Nb2BAs [P63/mmc]
functional: HISS
remark: without LO-TO splitting
maximum zone-center phonon frequency (no LO-TO splitting): 643 cm-1

Ti2NbWN2 [P4mm]
functional: LDA (VWN)
DOS within ~0.2 eV of EF: 0.905 states/eV per atom

ordered In0.5Ga0.5As0.75Sb0.25 [P3m1], -0.5% biaxial strain in the (0001) plane
functional: PET-OMat-S (machine-learned potential)
strain energy Es: 0.416 meV atom⁻¹
direction-averaged in-plane stress σip (positive for tension): -0.471 GPa

ScMgAu2 [P4/mmm]
functional: GGA-PBEsol
basal-plane ρλ: 10.56 10⁻¹⁶ Ω m²
bulk resistivity × MFP, c direction: 8.063 10⁻¹⁶ Ω m²
Poisson's ratio (Voigt–Reuss–Hill average): 0.339
isotropic aggregate VP: 3.683 km/s
transverse acoustic velocity vT in polycrystalline form: 1.815 km/s
Debye temperature ΘD from the average sound velocity: 230.7 K

In3Ga2B2P7 [R3m]
functional: r2SCAN meta-GGA
mass density: 4.269 g cm⁻³
mean nearest-neighbor separation: 2.243 Å
unit-cell parameter a: 3.818 Å
lattice parameter c: 66.78 Å
average distance from the B site to its 4 nearest neighbors: 2.200 Å

V2Co3Al [P4/mmm]
functional: HSE06 hybrid DFT
DOS within ~0.2 eV of EF: 0.263 states/eV per atom
spin polarization near the Fermi level: 37.85 %
Hill-averaged shear modulus GH: 90.82 GPa
VRH Young's modulus: 229.8 GPa
elastic stiffness constant C11: 282.0 GPa
elastic stiffness constant C12: 119.0 GPa

Cu2GaBSe4 [I-4]
functional: LAK
theoretical electronic band gap: 1.7 eV

V2Cu3 [I4/mmm], on the lattice of V2Co3
functional: GGA-PBEsol
remark: without LO-TO splitting
maximum zone-center phonon frequency (no LO-TO splitting): 327 cm-1

SrMgTl2Cl6 [R-3]
functional: HSE06 hybrid DFT
remark: without LO-TO splitting
maximum zone-center phonon frequency (no LO-TO splitting): 257 cm-1

Sn3CdSSe3 [R3m]
functional: mBEEF
average volume per atom: 27 Å^3/atom

GeO2 [Pnma]
functional: HSE06 hybrid DFT
lowest optical phonon frequency at Γ (imaginary shown as negative): 62.09 cm-1

spinel ZnGa2O4 [Fd-3m], at 3 GPa
functional: revPBE0
theoretical electronic band gap: 5.2 eV

LiZrSe2 [P-3m1]
functional: HSEsol
DOS within ~0.2 eV of EF: 0.342 states/eV per atom
average electron speed at the Fermi level: 6.104 10⁵ m/s

In5B2Sb3As4 [R3m]
functional: PET-OMAD-S (machine-learned potential)
Hill-averaged shear modulus GH: 19.85 GPa
VRH Young's modulus: 53.26 GPa
elastic stiffness constant C11: 75.70 GPa
elastic stiffness constant C12: 43.02 GPa
elastic stiffness constant C13: 38.00 GPa
elastic stiffness constant C33: 123.8 GPa

Ti4CN3 [I4/mmm]
functional: GGA-PBEsol
lowest optical phonon frequency at Γ (imaginary shown as negative): 202.2 cm-1
phonon-limited basal-plane resistivity at 300 K: 12.22 uOhm cm
phonon contribution to the c-axis resistivity at 300 K: 27.94 uOhm cm
e-ph coupling constant: 0.513
electronic mean free path at T = 300 K: 6.236 nm

NbTi5C6 [P-3m1]
functional: HISS
DOS within ~0.4 eV of EF: 0.140 states/eV per atom